First-principles data

the aqueous reaction HF + In(OH)2(AsH2)(H2O) → AsH3 + InF(OH)2(H2O), undissociated molecules at 1 mol/L in pure water, no explicit solvent / DLPNO-CCSD(T)/CBS//B3LYP-D4 plus ωB97M-V/SMD solvation (remark: checked against only a few measurements; the continuum hydrates HF too weakly) / Gibbs energy of reaction at 25 °C 0.4 kJ/mol
a rearranged form of amorphous SiO2 with OH, after adsorbing 5.5 HF per nm², 1.45 nm² cell / r2SCAN+rVV10 (remark: a rebuilt layer, which a real surface needn't reach; from a provisional projection; one patch of a glass that a learned potential made) / mean ICOHP of the intact back bonds to Si before the modification (surface O bonded to 1 H of the added atoms) -8.93 eV / mean ICOHP of the intact back bonds to Si after the modification (surface O bonded to 1 H of the added atoms) -9.26 eV
bare rutile SnO2(110), top Sn atom (originally bonded to 5 O) carrying 1 OCH3 (the surface has 1 H on its O atoms), 1.29 nm² cell / r2SCAN+rVV10 (remark: sensitive to the slab's thickness) / Bader charge of the Sn atom 2.59 e / total Bader charge of the ligands -0.63 e / outward displacement of the Sn atom 0.19 Å / length of the Sn atom's shortest bond to the surface 2.08 Å / number of the Sn atom's remaining bonds to the surface 5
(1̄11)-oriented monoclinic HfO₂ after surface hydroxylation (2.3 × 10¹⁴ terminal and 2.3 × 10¹⁴ bridging OH groups/cm²), surface Hf atom (bonded to 6 O, and to Ru of the adsorbate; 1.9 Å below the adsorbate-free surface's top heavy atom) beside the adsorbed product of the step O-H* + Ru(EtCp)2 → O-Ru(EtCp)* + EtCpH, adsorbate coverage of 0.76 per nm² / r2SCAN+rVV10 (remark: the product may have lower forms) / shortest bond length Hf-O 2.00 Å / longest bond length Hf-O 2.21 Å / bond length Hf-Ru (to the adsorbate) 2.83 Å
loss of one H atom from adsorbed HCOOH to the Mo(110) surface, leaving COOH* and H*, at an oxygen precoverage of 6.2 atoms per nm², simulation cell of 1.12 nm² in the surface plane / harmonic transition-state theory on r2SCAN+rVV10//rev-vdW-DF2 (remark: the same calculation in rev-vdW-DF2 missed its lab check on clean surfaces' barriers; the barrier may be too high, as the path starts above the reactants' lowest state; the layer rearranges into a higher form than its reference, and a lower one may exist; any barrier to entering the layer is left out) / log10 of the reaction probability per collision from the gas (300 °C, if the layer doesn't block it) 0.0
dissociation of adsorbed CH₃CH₂CH₂CH₂ into adsorbed CH₃CH₂CH₂CH and adsorbed H on the Ru/Si-terminated (110) surface of CsCl-type RuSi / harmonic transition-state theory on optB88-vdW//rev-vdW-DF2 (remark: the same calculation in rev-vdW-DF2 missed its lab check on barriers) / log10 of the forward rate constant in s⁻¹ (200 °C) 4.6 / log10 of the forward rate constant in s⁻¹ (300 °C) 6.1 / log10 of the forward rate constant in s⁻¹ (400 °C) 7.1 / log10 of the backward rate constant in s⁻¹ (300 °C, per site at unit coverages) 9.6
Ga-Zn-O in the amorphous phase (Ga:Zn at. ratio 5:1), Ga atom (neighbours O at 1.84, 1.86, 1.89, 1.96 and 2.06 Å; nearest metal Ga at 2.84 Å; 2.56 Å from the defect) at an O vacancy (charge +2; the missing O was bonded to 3 Ga; nearest metals Ga at 2.3 Å, Ga at 2.3 Å, Ga at 2.6 Å, Ga at 2.8 Å and Ga at 3.5 Å) / r2SCAN meta-GGA (remark: such values missed their lab check; a learned potential made the glass) / quadrupole coupling C_Q of ⁷¹Ga 21.5 MHz / field-gradient asymmetry η 0.81
low-density a-InGaZnO₄ (ρ = 5.53 g/cm³), In atom (bonded to 6 O; 3.64 Å from the defect) at interstitial H (charge -1; as H on metal; nearest metals Zn at 1.7 Å, In at 1.9 Å, Zn at 3.0 Å, Ga at 3.3 Å and Ga at 3.5 Å) / r2SCAN meta-GGA (remark: such values missed their lab check, which had only other elements; a learned potential made the glass; usually not the lowest form at this charge) / quadrupole coupling C_Q of ¹¹⁵In 242 MHz / field-gradient asymmetry η 0.46
ferroelectric orthorhombic zirconium(IV) oxide, vanadium-on-zirconium substitution / r2SCAN with HSE06 band edges (remark: a further charge may be stable; this method missed its lab check) / highest stable charge 1 e / lowest stable charge -2 e
Al adatom on the CsCl-type NiAl(211) surface with mixed Al/Ni termination, surface reconstruction not considered / RPBE + transition-state theory with r2SCAN vibrations (remark: the same calculation in r2SCAN missed its lab check on pure metals' adatoms) / log10 of the defect's own diffusion coefficient in cm²/s at 300 °C (across [01-1]) -8.5 / log10 of the surface mass-transport diffusivity δD in cm³/s at 100 °C (across [01-1], stoichiometric crystal) -24.0 / log10 of the surface mass-transport diffusivity δD in cm³/s at 300 °C (across [01-1], stoichiometric crystal) -19.0 / log10 of the surface mass-transport diffusivity δD in cm³/s at 400 °C (across [01-1], stoichiometric crystal) -17.6
amorphous Si₃N₄, surface groups: 4.3 NH₂/nm² + 4.3 NH/nm², MoCl5 adsorbed on a full inhibitor layer of dichlorodimethylsilane (bound by SiMe2Cl2 + H* → SiC2H6Cl* + HCl; 2.6 per nm²), 1.16 nm² slab cell, gas phase at 10 Pa / transition-state theory on HSE06-D3(BJ)//r2SCAN+rVV10 (remark: not checked against measurements; its electronic state is in doubt; one patch of a glass that a learned potential made; the slab has a lower form; with estimated vibrations) / log10 of the equilibrium fractional coverage by the intact molecule, ignoring reactions (400 °C) -9.2
amorphous In-Ga-Zn oxide (In:Ga:Zn = 1:1:4), Ga atom (bonded to 4 O; 3.26 Å from the defect) at interstitial H (charge -1; as H on metal; nearest metals In at 1.8 Å, Ga at 2.4 Å, Zn at 2.6 Å, Zn at 2.7 Å and Ga at 3.3 Å) / r2SCAN meta-GGA (remark: such values missed their lab check; a learned potential made the glass; usually not the lowest form at this charge) / quadrupole coupling C_Q of ⁷¹Ga 13.6 MHz / field-gradient asymmetry η 0.53
BPSG oxide with atomic ratios B/Si = 3/14 and P/Si = 2/14 (simulation cell Si₂₈B₆P₄O₇₅), reaction P=O + HF → P(F)-OH of one molecule with one P=O bond, at one 1.45 Å bond chosen for a low-energy saddle point, where the P under attack has 4 O neighbours and the O of the double bond has 1 P / PBE0-D3(BJ) on r2SCAN+rVV10 geometries (remark: the same calculation in r2SCAN+rVV10 missed its lab check on reaction energies; the glass is a bond-switching model) / reaction energy (from the free gas and the empty glass, negative if favourable) 0.13 eV
clean Ru(0001), surface Ru atom (bonded to H and 9 Ru; level with the adsorbate-free surface's top heavy atom; one of 2 alike) beside the adsorbed product of the step NH3 → NH2* + H* (NH3 dissociates at a bond to H), adsorbate coverage of 0.99 per nm² / RPBE ΔSCF on r2SCAN+rVV10 geometries (remark: the product may have lower forms) / core-level Ru 3d5/2 binding energy (from the Fermi level, calibrated to one measured line) 279.66 eV / core-level Ru 3d5/2 binding-energy shift (relative to the substrate's own line) -0.33 eV
isolated slab with 5 metal-atom layers built from bulk P21/c Hf₀.₅Zr₀.₅O₂ in the (111) orientation, alternating Hf/Zr layers, coverage of 2 H₂O per 49 Å² surface cell on each side / r2SCAN+rVV10 (remark: not checked against measurements; sensitive to the arrangement of H; the k-mesh can miss a band edge) / ionisation energy (face with the higher vacuum level) 6.85 eV / ionisation energy (face with the lower vacuum level) 6.81 eV / electron affinity (face with the higher vacuum level) 2.46 eV / electron affinity (face with the lower vacuum level) 2.42 eV / calculated band gap (counting any surface states) 4.39 eV
Si(100)(2×1) with two Cl atoms per dimer (one on each Si), etch step (*O)(*Si)(*SiCl)SiCl + Cl2(g) → (*Si)(*SiCl)SiCl2 + *OCl (Cl2 breaking the Si-O back bond; O inserted in one of its back bonds), periodic slab with a lateral area of 1.18 nm² / HSE06-D3(BJ)//r2SCAN+rVV10 (remark: not checked against measurements) / reaction energy (from the separated reactants to the product) 2.05 eV